CCSD(T)//ωB97X-D3(BJ) run on gaseous MnF4, name: manganese tetrafluoride (remark: not checked against measurements; a large triples correction) finished: adiabatic ionisation potential (AIP) = 11.94 eV, EA (vertical) = 4.04 eV, adiabatic electron affinity = 5.24 eV
ωB97M-V//ωB97X-D3(BJ) run on gaseous AlCl(dmae), name: chloro(2-dimethylaminoethoxo)aluminium (remark: not checked against measurements) finished: adiabatic ionisation potential (AIP) = 5.45 eV
B2GP-PLYP-D3(BJ)//ωB97X-D3(BJ) run on gaseous ZrClBr3, name: tribromochlorozirconium (remark: not checked against measurements) finished: adiabatic ionisation potential (AIP) = 10.41 eV, EA (vertical) = 1.15 eV, adiabatic electron affinity = 1.64 eV, negative-ion vertical detachment energy = 2.08 eV
B2GP-PLYP-D3(BJ)//ωB97X-D3(BJ) run on gaseous Sn(NH2)3, name: triamidotin (remark: not checked against measurements; a structure keeps a stray imaginary mode) finished: adiabatic ionisation potential (AIP) = 6.58 eV
ωB97M-V//ωB97X-D3(BJ) run on gaseous GaH2(NiPr2), name: (diisopropylamido)dihydridogallium (remark: not checked against measurements) finished: adiabatic ionisation potential (AIP) = 7.42 eV
ωB97M-V//ωB97X-D3(BJ) run on gaseous CrOCl2, name: dichlorooxochromium (remark: not checked against measurements) finished: adiabatic ionisation potential (AIP) = 10.71 eV, EA (vertical) = 2.58 eV, adiabatic electron affinity = 3.06 eV
ωB97M-V//ωB97X-D3(BJ) run on gaseous Zn(OSiH3), name: (siloxo)zinc (remark: not checked against measurements; the ion is at best metastable) finished: adiabatic ionisation potential (AIP) = 8.73 eV
ωB97M-V//ωB97X-D3(BJ) run on gaseous VCl2I, name: dichloroiodovanadium (remark: not checked against measurements) finished: adiabatic ionisation potential (AIP) = 9.24 eV
ωB97M-V//ωB97X-D3(BJ) run on gaseous La(SiH3)2, name: bis(silyl)lanthanum (remark: not checked against measurements) finished: first adiabatic ionization energy (cation relaxes to a rearranged structure) = 5.18 eV
PBE0-D3(BJ)//ωB97X-D3(BJ) run on gaseous OPh, name: phenoxyl radical finished: adiabatic ionisation potential (AIP) = 8.71 eV
PBE0-D3(BJ)//ωB97X-D3(BJ) run on gaseous RhOF2, name: difluorooxorhodium (remark: not checked against measurements; a ground state's spin is unsure) finished: adiabatic ionisation potential (AIP) = 11.39 eV
B2GP-PLYP-D3(BJ)//ωB97X-D3(BJ) run on gaseous MoF3(NH2), name: amidotrifluoromolybdenum (remark: not checked against measurements) finished: adiabatic ionisation potential (AIP) = 8.09 eV, adiabatic electron affinity = 1.55 eV, negative-ion vertical detachment energy = 2.54 eV
ωB97M-V//ωB97X-D3(BJ) run on gaseous RuCl2Br, name: bromodichlororuthenium (remark: not checked against measurements; a ground state's spin is unsure) finished: adiabatic ionisation potential (AIP) = 9.59 eV
PBE0-D3(BJ)//ωB97X-D3(BJ) run on gaseous NHCl, name: chlorohydridonitrogen (remark: not checked against measurements; a ground state's spin is unsure) finished: adiabatic ionisation potential (AIP) = 10.39 eV
PBE0-D3(BJ)//ωB97X-D3(BJ) run on gaseous SiOF, name: fluorooxosilicon finished: adiabatic ionisation potential (AIP) = 10.23 eV
ωB97M-V//ωB97X-D3(BJ) run on gaseous Ti(O)H2, name: dihydridooxotitanium (remark: not checked against measurements; unsure, as CCSD(T) disagrees) finished: first adiabatic ionization energy (cation relaxes to a rearranged structure) = 7.00 eV